Calculated properties

* α-cristobalite SiO2(101) with 4.9 single Si-OH groups per nm², reaction O-WCl4* + SiH4 → O-WHCl3* + SiH3Cl (ligand swap with a co-reactant; following O-H* + WCl5 → O-WCl4* + HCl; the grafted W is bonded to one O and one OH of the surface), surface cell area 1.63 nm²: r2SCAN+rVV10 product-state bond length of the newly formed W–H bond 1.68 angstrom